First-principles data

PBEsol predicts that BaCaTi2O6 [P4/mmm] has a bulk modulus of 182 GPa. HSEsol gives HgSc2S4 [P-42m] a calculated smallest direct gap of 2.521 eV. PBEsol gives hexagonal Co₂OS [P6̄m2] (at 5 GPa) a change in volume of -2.168 %. SCAN gives a freestanding sheet of indium(III) telluride (on the lattice of Sb2Te3) a mean electron effective mass of 0.17 m_e.